DFT results

SrAuSbTe3 (P21/m), (010) surface, 11.0 Å film | mTASK | theoretical band gap: 1.33 eV
Ti4C2AsSe (No. 187), neutral C vacancy, 32-atom supercell, referenced to the pure elements | LDA (remark: doubtful: it includes the strain energy of another functional's geometry) | formation energy: 2.60 eV
Mg19Sn2In3 (No. 1), dopants on nearby sites | MACE-MPA-0 (machine-learned potential) | interaction energy of the pair (negative for attraction): 0.125 eV
Lu2Au2In (No. 127), Zn-on-Au substitution, 1-in-12 replacement | r²SCAN | lattice constant a: 7.735 Å | lattice constant c: 3.688 Å | mean distance from the doped site to its 9 nearest neighbours: 2.942 Å | change in volume per atom: -0.170 %
FeRuCo8Cu6 (Fmmm) | SevenNet-0 (machine-learned potential) | volume: 11.6 Å³/atom
VNi7 (No. 225), neutral antisite vanadium on the Ni sublattice (next to 12 Ni), 32 atoms per supercell | LDA | density of states within about 0.4 eV of the Fermi level: 1.354 states/eV per atom | spin polarisation near the Fermi level: -0.57 % | net spin moment of the cell: 0.156 μB | largest spin moment on one atom: 0.025 μB
TiAgF6 (No. 2), neutral Cu at an interstitial site, 32 atoms per supercell | r²SCAN | largest spin moment on one atom: 0.812 μB
ordered InP0.375As0.625 (No. 160), neutral P vacancy (site 1 of 3), 48 atoms per supercell | r²SCAN | mean outward shift of the defect site's first shell of neighbours: -0.195 Å | largest shift of a host atom: 0.632 Å
ordered Hf0.5Zr0.5SnS4 (No. 12) | mBJ | mean electron effective mass: 0.33 m_e
Y2FeAl2Ga4 (No. 139) | GGA-PBEsol | formation energy: -0.52 eV/atom
NpS (Fm-3m), (001) surface, 5.4 Å film | PBEsol+SOC | surface energy: 1.15 J/m2
Ag6Al (R-3), neutral Ag-on-Al antisite, 28-atom cell | HISS | density of states within about 0.4 eV of the Fermi level: 0.228 states/eV per atom
Bi2S2Te (C2/m) | rev-vdW-DF2 | volume: 28.9 Å³/atom
Ta3Ti2Ru7 (No. 164) | MS0 | density of states within about 0.4 eV of the Fermi level: 1.063 states/eV per atom
Hf3IrAl3Si2 (No. 157) | r²SCAN | density of states within about 0.4 eV of the Fermi level: 0.537 states/eV per atom
VPd5As (No. 123), P-on-As substitution, 1-in-4 replacement | HSE03 (remark: doubtful: the cells may be in different spin or electronic states, so their differences needn't come from the stated change) | density of states within about 0.4 eV of the Fermi level: 0.296 states/eV per atom | spin polarisation near the Fermi level: 40.22 % | net spin moment of the cell: 8.81 μB | largest spin moment on one atom: 2.188 μB